| formula | symmetry | method | enthalpy of formation [eV atom⁻¹] |
|---|---|---|---|
| orthorhombic AuCuGaAl | Cmme, no. 67 | PBEsol | -0.16 |